Calculated properties

Task: estimate the r2SCAN + Landauer transport result for O interstitial at the asymmetric 64° (8 -9 1 12)/(3 2 -5 -18) grain boundary in hcp Ru (site ranked 12 of 159 by stability with a machine-learned interatomic potential (1 = most stable), 0.8 solute atoms/nm²) (remark: this method missed its lab check on pure metals' clean boundaries; the solute changed the boundary's structure).
Answer: excess specific resistance relative to the clean boundary 0.050 fΩ m², AR 0.741 fΩ m², average reflection probability R for electrons incident from the (8 -9 1 12) grain 55.2 %, average reflection probability R for electrons incident from the (3 2 -5 -18) grain 57.0 % and area-normalized Landauer conductance 0.7573 ×10¹⁵ S/m²

Q: What does r2SCAN + Landauer transport give for the Cl-decorated (001) Σ5 twist GB in BCC Mo (interstitial site, solute coverage 1.01 atoms/nm²) (remark: this method missed its lab check on pure metals' clean boundaries; may not be converged)?
A: The excess specific resistance relative to the clean boundary is 0.080 fΩ m², the AR is 1.20 fΩ m², the average electron reflection coefficient is 59.7 % and the area-normalized Landauer conductance is 0.4977 ×10¹⁵ S/m².

Task: estimate the PBEsol + Landauer transport result for Cl at the Σ9 (111)/(-1-15)[1-10] asymmetric tilt grain boundary in fcc Cu (dopant on Cu site, 3.01 dopant atoms/nm²) (remark: the same calculation in r2SCAN missed its lab check on pure metals' clean boundaries; a lower structure may exist; the solute changed the boundary's structure; may not be converged).
Answer: excess specific resistance relative to the clean boundary 0.307 fΩ m², AR 0.451 fΩ m², average reflection probability R for electrons incident from the (111) grain 33.0 %, average reflection probability R for electrons incident from the (-1-15) grain 34.2 % and area-normalized Landauer conductance 0.7454 ×10¹⁵ S/m²

Q: What does r2SCAN + Landauer transport give for O at the asymmetric 35.4° grain boundary (1 -4 1)/(-11 -4 5) (Σ27) in L12 Al3Sc (lowest configuration found in the search, areal density 1.88 solute atoms/nm²) (remark: this method missed its lab check on pure metals' clean boundaries)?
A: The excess specific resistance relative to the clean boundary is 0.33 fΩ m², the AR is 2.10 fΩ m², the average reflection probability R for electrons incident from the (1 -4 1) grain is 55.0 %, the average reflection probability R for electrons incident from the (-11 -4 5) grain is 54.0 % and the area-normalized Landauer conductance is 0.2598 ×10¹⁵ S/m².

Task: estimate the r2SCAN + Landauer transport result for Cl substituting for Ni at the Σ5 (210)[001] symmetric tilt grain boundary in CsCl-type NiAl (5.45 solute atoms per nm²) (remark: this method missed its lab check on pure metals' clean boundaries; the solute changed the boundary's structure; may not be converged).
Answer: excess specific resistance relative to the clean boundary 1.2 fΩ m², AR 2.02 fΩ m², average electron reflection coefficient 67.2 % and area-normalized Landauer conductance 0.3332 ×10¹⁵ S/m²

Task: estimate the r2SCAN + Landauer transport result for substitutional P on the Mo site at the (112)[1-10] symmetric tilt grain boundary of C11b MoSi₂ (number of solute atoms per unit GB area = 2.44 nm⁻²) (remark: this method missed its lab check on pure metals' clean boundaries; may not be converged; sensitive to the cell, as the crystal has few channels).
Answer: excess specific resistance relative to the clean boundary 11.9 fΩ m², AR 26.7 fΩ m², average electron reflection coefficient 77.6 % and area-normalized Landauer conductance 0.02905 ×10¹⁵ S/m²

Q: What does PBEsol + Landauer transport give for Ti at the Σ11 (113)[1-10] symmetric tilt grain boundary in fcc Al (dopant on Al site, 1.08 dopant atoms/nm²) (remark: the same calculation in r2SCAN missed its lab check on pure metals' clean boundaries; may not be converged)?
A: The excess specific resistance relative to the clean boundary is 0.1 fΩ m², the AR is 0.390 fΩ m², the average electron reflection coefficient is 37.2 % and the area-normalized Landauer conductance is 0.9526 ×10¹⁵ S/m².

Q: What does LDA + Landauer transport give for Co at the Σ9 (114)[1-10] symmetric tilt grain boundary in bcc W (substituting for W, 1.17 solute atoms per nm²) (remark: the same calculation in r2SCAN missed its lab check on pure metals' clean boundaries; the functionals differ widely on the added resistance; what a magnetic solute adds depends strongly on the functional; the functionals differ on the solute's moment; may not be converged; its magnetic state is unsure)?
A: The excess specific resistance relative to the clean boundary is 0.070 fΩ m², the AR is 1.26 fΩ m², the average electron reflection coefficient is 55.4 % and the area-normalized Landauer conductance is 0.4406 ×10¹⁵ S/m².

Q: What does PBEsol with spin–orbit coupling + Landauer transport give for B at the Σ5 (210)[001] symmetric tilt grain boundary of Ir (fcc) (interstitial site, solute coverage 1.21 atoms/nm²) (remark: the same calculation in r2SCAN missed its lab check on pure metals' clean boundaries; may not be converged)?
A: The excess specific resistance relative to the clean boundary is 0.004 fΩ m², the AR is 0.500 fΩ m², the average electron reflection coefficient is 49.4 % and the area-normalized Landauer conductance is 0.9891 ×10¹⁵ S/m².

Q: What does r2SCAN + Landauer transport give for Ta substituting for Ru at the Σ5 (310)[001] symmetric tilt grain boundary in CsCl-type RuAl (3.55 solute atoms per nm²) (remark: this method missed its lab check on pure metals' clean boundaries; may not be converged)?
A: The excess specific resistance relative to the clean boundary is 0.57 fΩ m², the AR is 2.96 fΩ m², the average electron reflection coefficient is 79.5 % and the area-normalized Landauer conductance is 0.2681 ×10¹⁵ S/m².

Task: estimate the LAK + Landauer transport result for substitutional W on Si sites at the (011) twin boundary in C54 TiSi₂ (3.53 solute atoms per nm², with a the shortest axis and c the longest) (remark: the same calculation in r2SCAN missed its lab check on pure metals' clean boundaries; may not be converged).
Answer: excess specific resistance relative to the clean boundary 0.817 fΩ m², AR 1.63 fΩ m², average electron reflection coefficient 50.1 % and area-normalized Landauer conductance 0.3071 ×10¹⁵ S/m²

Q: What does LAK + Landauer transport give for the θ-CuAl₂ (101)[010] symmetric tilt grain boundary with Sn replacing Cu (number of solute atoms per unit GB area = 1.08 nm⁻²) (remark: the same calculation in r2SCAN missed its lab check on pure metals' clean boundaries; a lower structure of the clean boundary exists; may not be converged)?
A: The excess specific resistance relative to the clean boundary is 0.128 fΩ m², the AR is 0.805 fΩ m², the average electron reflection coefficient is 43.5 % and the area-normalized Landauer conductance is 0.5406 ×10¹⁵ S/m².

Task: estimate the LAK + Landauer transport result for the MnP-type NiSi (101) twin boundary with Ni in place of Si (number of solute atoms per unit GB area = 1.98 nm⁻²) (remark: the same calculation in r2SCAN missed its lab check on pure metals' clean boundaries; a lower structure may exist; may not be converged).
Answer: excess specific resistance relative to the clean boundary 1.1 fΩ m², AR 2.86 fΩ m², average electron reflection coefficient 63.9 % and area-normalized Landauer conductance 0.2236 ×10¹⁵ S/m²

Q: What does PBEsol + Landauer transport give for S at the Σ5 (210)[001] symmetric tilt grain boundary of Rh (fcc) (interstitial site, solute coverage 3.1 atoms/nm²) (remark: the same calculation in r2SCAN missed its lab check on pure metals' clean boundaries; the solute changed the boundary's structure; may not be converged)?
A: The excess specific resistance relative to the clean boundary is 0.13 fΩ m², the AR is 0.447 fΩ m², the average electron reflection coefficient is 51.1 % and the area-normalized Landauer conductance is 1.144 ×10¹⁵ S/m².